harmonic transition-state theory on optB88-vdW//rev-vdW-DF2 predicts that the reaction Rh(cyclo[CH2CHCHCHCHCH])(EtCp)* → Rh(EtCp)* + cyclo[CH2CHCHCHCHCH]* on Rh(100) (remark: the same calculation in rev-vdW-DF2 missed its lab check on barriers; the barrier may be far too high, as the path may not begin at the reactant's lowest pose) has a log10 of the backward rate constant in s⁻¹ (300 °C, per site at unit coverages) of 5.9.

harmonic transition-state theory on optB88-vdW//rev-vdW-DF2 gives the reaction Ir(cod)(Cp)* + O* → Ir(cyclo[CCH2CH2CHCHCH2CH2CH])(Cp)* + OH* on Ir(100) (cod: 1,5-cyclooctadiene) (remark: the same calculation in rev-vdW-DF2 missed its lab check on barriers; an adsorbate's ring lies on the surface, and has nearly left its metal; a lower path, on which other bonds change too, may exist; a much lower path may exist) a log10 of the backward rate constant in s⁻¹ (300 °C, per site at unit coverages) of -27.6.

harmonic transition-state theory on RPBE//rev-vdW-DF2 predicts that the reaction Si2H6* → SiH3SiH2* + H* on Ru(10-15) precovered with 5.9 Si per nm² (1.35 nm² cell) (remark: an adsorbate has partly split) has a log10 of the backward rate constant in s⁻¹ (300 °C, per site at unit coverages) of 4.7.